| Compound | Case | Method | Remark | Result |
|---|---|---|---|---|
| hydrogen-terminated silicon (111) surface with one H on each topmost atom | one impact of a neutral 50 eV Ar atom, θ = 0°, impact point 0.1 Å from the uppermost Si atom, impact parameter 0.10 Å to an H at +1.5 Å and 0.10 Å to an Si at 0 Å relative to the top, Ts = 0 K | PBEsol on r2SCAN geometries | not checked against measurements; the slab is thin for this impact; one trajectory, not a mean | lasting energy change (of the relaxed slab and whatever left it, at rest, over the untouched slab and the free projectile) 8.74 eV |
| outward diffusion of H at the Al-terminated Al3Ti(110) surface | 1.4 H atoms/nm², from its most stable site 2.15 to 5 Å deep to that up to 2.15 Å deep, no tunneling | rev-vdW-DF2 + harmonic transition-state theory | not checked against measurements | log10 of the rate constant in s⁻¹ (200 °C) 10.7; log10 of the rate constant in s⁻¹ (300 °C) 11.1; log10 of the rate constant in s⁻¹ (400 °C) 11.4 |